Calculations on Pu$_{6}$PaO$_{12}$ (R$\bar{3}$) with r²SCAN+U yield a mean Bader basin volume V$_{Bader}$ of Pa of 16.3 Å3, a mean Bader basin volume V$_{Bader}$ of Pu of 18.1 Å3 and a mean Bader basin volume V$_{Bader}$ of O of 14.1 Å3.

Calculations on Ru$_{4}$TaY$_{3}$ (P4/mmm) with DFT-r2SCAN yield a mean Bader basin volume V$_{Bader}$ of Y of 14.1 Å3, a mean Bader basin volume V$_{Bader}$ of Ta of 14.2 Å3 and a mean Bader basin volume V$_{Bader}$ of Ru of 22.8 Å3.

With r²SCAN+rVV10, we obtain for barium tritelluride (Pmma) a mean Bader basin volume V$_{Bader}$ of Ba of 28.8 Å3 and a mean Bader basin volume V$_{Bader}$ of Te of 39.3 Å3.

Calculations on AlIr$_{2}$Mg$_{3}$Li$_{2}$ (P$\bar{4}$m2) with DFT-r2SCAN yield a mean Bader basin volume V$_{Bader}$ of Li of 3.4 Å3, a mean Bader basin volume V$_{Bader}$ of Mg of 6.2 Å3, a mean Bader basin volume V$_{Bader}$ of Ir of 43.0 Å3 and a mean Bader basin volume V$_{Bader}$ of Al of 9.3 Å3.

Calculations on TiNiTe$_{2}$ (Cmce) with r²SCAN+rVV10 yield a mean Bader basin volume V$_{Bader}$ of Ni of 13.1 Å3, a mean Bader basin volume V$_{Bader}$ of Ti of 10.7 Å3 and a mean Bader basin volume V$_{Bader}$ of Te of 33.4 Å3.

Calculations on ZrMnNi (Amm2) with DFT-r2SCAN yield a mean Bader basin volume V$_{Bader}$ of Zr of 15.2 Å3, a mean Bader basin volume V$_{Bader}$ of Mn of 14.9 Å3 and a mean Bader basin volume V$_{Bader}$ of Ni of 15.6 Å3.

Calculations on Mn$_{2}$ZnRb$_{3}$F$_{9}$ (P$\bar{3}$m1) with r²SCAN+U yield a mean Bader basin volume V$_{Bader}$ of Rb of 22.6 Å3, a mean Bader basin volume V$_{Bader}$ of Zn of 8.6 Å3, a mean Bader basin volume V$_{Bader}$ of Mn of 9.7 Å3 and a mean Bader basin volume V$_{Bader}$ of F of 14.0 Å3.

Calculations on MoOSeCl$_{7}$ (P$\bar{1}$) with r²SCAN+U+rVV10 yield a mean Bader basin volume V$_{Bader}$ of Mo of 12.0 Å3, a mean Bader basin volume V$_{Bader}$ of O of 18.6 Å3, a mean Bader basin volume V$_{Bader}$ of Se of 14.4 Å3 and a mean Bader basin volume V$_{Bader}$ of Cl of 29.0 Å3.

Calculations on Eu$_{2}$(C$_{4}$O$_{4}$)$_{2}$(C$_{2}$O$_{4}$)·4H$_{2}$O (P2$_{1}$/c) with r²SCAN+rVV10 yield a mean Bader basin volume V$_{Bader}$ of Eu of 14.8 Å3, a mean Bader basin volume V$_{Bader}$ of H of 1.9 Å3, a mean Bader basin volume V$_{Bader}$ of C of 7.4 Å3 and a mean Bader basin volume V$_{Bader}$ of O of 15.9 Å3.

With DFT-r2SCAN, we obtain for GaIn$_{3}$IrSr (Pmma) a mean Bader basin volume V$_{Bader}$ of Sr of 20.0 Å3, a mean Bader basin volume V$_{Bader}$ of Ir of 24.4 Å3, a mean Bader basin volume V$_{Bader}$ of In of 24.6 Å3 and a mean Bader basin volume V$_{Bader}$ of Ga of 20.8 Å3.

Calculations on Sr2Ag6Al3 (R-3c) with DFT-r2SCAN yield a mean Bader basin volume V$_{Bader}$ of Sr of 19.4 Å3, a mean Bader basin volume V$_{Bader}$ of Ag of 25.7 Å3 and a mean Bader basin volume V$_{Bader}$ of Al of 13.3 Å3.

Calculations on SrPd8P2 (C2/m) with DFT-r2SCAN yield a mean Bader basin volume V$_{Bader}$ of Sr of 17.0 Å3, a mean Bader basin volume V$_{Bader}$ of Pd of 16.8 Å3 and a mean Bader basin volume V$_{Bader}$ of P of 13.7 Å3.

With r²SCAN+rVV10, we obtain for PaPmSr$_{2}$S$_{6}$ (P2$_{1}$/c) a mean Bader basin volume V$_{Bader}$ of Sr of 19.4 Å3, a mean Bader basin volume V$_{Bader}$ of Pm of 18.2 Å3, a mean Bader basin volume V$_{Bader}$ of Pa of 18.4 Å3 and a mean Bader basin volume V$_{Bader}$ of S of 31.7 Å3.

Calculations on UCeO$_{4}$ (R$\bar{3}$m) with r²SCAN+U yield a mean Bader basin volume V$_{Bader}$ of Ce of 16.7 Å3, a mean Bader basin volume V$_{Bader}$ of U of 14.9 Å3 and a mean Bader basin volume V$_{Bader}$ of O of 12.7 Å3.

Calculations on ditantalum silicide (I4/mcm) with DFT-r2SCAN yield a mean Bader basin volume V$_{Bader}$ of Ta of 16.0 Å3 and a mean Bader basin volume V$_{Bader}$ of Si of 16.1 Å3.

Calculations on Cs2PdI6 (I4/mmm) with r²SCAN+rVV10 yield a mean Bader basin volume V$_{Bader}$ of Cs of 39.2 Å3, a mean Bader basin volume V$_{Bader}$ of Pd of 18.1 Å3 and a mean Bader basin volume V$_{Bader}$ of I of 44.2 Å3.

With r²SCAN+U, we obtain for hexagonal SrNiO3 (P63/mmc) a mean Bader basin volume V$_{Bader}$ of Sr of 16.3 Å3, a mean Bader basin volume V$_{Bader}$ of Ni of 6.4 Å3 and a mean Bader basin volume V$_{Bader}$ of O of 12.2 Å3.

With DFT-r2SCAN, we obtain for IrBiS (P2$_{1}$/c) a mean Bader basin volume V$_{Bader}$ of Bi of 23.1 Å3, a mean Bader basin volume V$_{Bader}$ of Ir of 19.5 Å3 and a mean Bader basin volume V$_{Bader}$ of S of 18.9 Å3.

Calculations on Ca2La3YTe6 (C2/m) with r²SCAN+rVV10 yield a mean Bader basin volume V$_{Bader}$ of Ca of 14.5 Å3, a mean Bader basin volume V$_{Bader}$ of La of 25.0 Å3, a mean Bader basin volume V$_{Bader}$ of Y of 17.5 Å3 and a mean Bader basin volume V$_{Bader}$ of Te of 44.0 Å3.

Calculations on Ti5Ga6 (Immm) with DFT-r2SCAN yield a mean Bader basin volume V$_{Bader}$ of Ti of 12.0 Å3 and a mean Bader basin volume V$_{Bader}$ of Ga of 19.3 Å3.

With DFT-r2SCAN, we obtain for AgPd$_{12}$Mg$_{3}$ (P4/mmm) a mean Bader basin volume V$_{Bader}$ of Mg of 5.3 Å3, a mean Bader basin volume V$_{Bader}$ of Pd of 17.7 Å3 and a mean Bader basin volume V$_{Bader}$ of Ag of 14.9 Å3.

With DFT-r2SCAN, we obtain for Li$_{2}$HP$_{3}$O$_{9}$ (P1) a mean Bader basin volume V$_{Bader}$ of Li of 3.3 Å3, a mean Bader basin volume V$_{Bader}$ of H of 1.1 Å3, a mean Bader basin volume V$_{Bader}$ of P of 2.8 Å3 and a mean Bader basin volume V$_{Bader}$ of O of 15.3 Å3.

Calculations on ZnCu$_{3}$Hf (P2$_{1}$/m) with DFT-r2SCAN yield a mean Bader basin volume V$_{Bader}$ of Hf of 14.1 Å3, a mean Bader basin volume V$_{Bader}$ of Cu of 14.1 Å3 and a mean Bader basin volume V$_{Bader}$ of Zn of 13.4 Å3.

Calculations on HfTi2Ga (Cmcm) with DFT-r2SCAN yield a mean Bader basin volume V$_{Bader}$ of Hf of 17.1 Å3, a mean Bader basin volume V$_{Bader}$ of Ti of 15.3 Å3 and a mean Bader basin volume V$_{Bader}$ of Ga of 24.3 Å3.

Calculations on HgFrI$_{3}$ (C2/m) with r²SCAN+rVV10 yield a mean Bader basin volume V$_{Bader}$ of Fr of 46.2 Å3, a mean Bader basin volume V$_{Bader}$ of Hg of 28.0 Å3 and a mean Bader basin volume V$_{Bader}$ of I of 51.0 Å3.

With DFT-r2SCAN, we obtain for Au$_{2}$Sr$_{3}$Si$_{4}$ (C2/m) a mean Bader basin volume V$_{Bader}$ of Sr of 19.3 Å3, a mean Bader basin volume V$_{Bader}$ of Au of 30.7 Å3 and a mean Bader basin volume V$_{Bader}$ of Si of 24.2 Å3.

Calculations on Y4CoNi3 (Pmm2) with DFT-r2SCAN yield a mean Bader basin volume V$_{Bader}$ of Y of 17.2 Å3, a mean Bader basin volume V$_{Bader}$ of Co of 24.1 Å3 and a mean Bader basin volume V$_{Bader}$ of Ni of 23.5 Å3.

With DFT-r2SCAN, we obtain for ZnAg$_{2}$Y$_{6}$ (Immm) a mean Bader basin volume V$_{Bader}$ of Y of 23.4 Å3, a mean Bader basin volume V$_{Bader}$ of Ag of 33.2 Å3 and a mean Bader basin volume V$_{Bader}$ of Zn of 38.5 Å3.

Calculations on SrCmIO$_{6}$ (P$\bar{3}$1c) with DFT-r2SCAN yield a mean Bader basin volume V$_{Bader}$ of Sr of 18.1 Å3, a mean Bader volume per curium atom of 18.7 Å3, a mean Bader basin volume V$_{Bader}$ of I of 8.4 Å3 and a mean Bader basin volume V$_{Bader}$ of O of 15.9 Å3.

With DFT-r2SCAN, we obtain for Al$_{3}$NiMg$_{2}$ (P6$_{3}$/mmc) a mean Bader basin volume V$_{Bader}$ of Mg of 6.3 Å3, a mean Bader basin volume V$_{Bader}$ of Ni of 29.0 Å3 and a mean Bader basin volume V$_{Bader}$ of Al of 18.5 Å3.

With DFT-r2SCAN, we obtain for Ga$_{4}$La (I4/mmm) a mean Bader basin volume V$_{Bader}$ of La of 23.4 Å3 and a mean Bader basin volume V$_{Bader}$ of Ga of 19.7 Å3.

Calculations on PdMnAs (P2$_{1}$/m) with DFT-r2SCAN yield a mean Bader basin volume V$_{Bader}$ of Mn of 10.9 Å3, a mean Bader basin volume V$_{Bader}$ of Pd of 17.6 Å3 and a mean Bader basin volume V$_{Bader}$ of As of 18.5 Å3.